First-principles data

compound; space group; functional; formation energy per atom [eV per atom]
LaNi2Al; Pmmn; DFT-r2SCAN; -0.49